Calculated properties

tetragonal Ca₂NiAu₃Ga₄ (P4̄m2, no. 115), (100)-plane biaxial strain: +1.2% by PBEsol -> volume 19.1 Å³ per atom